r2SCAN+rVV10 with HSE06 band edges gives a film of cobalt monosilicide (100) on CaAgAs(101̄0) (remark: this method failed a lab check: a barrier's change between two metals on one substrate) an electron barrier of 0.12 eV and a hole barrier of -0.06 eV.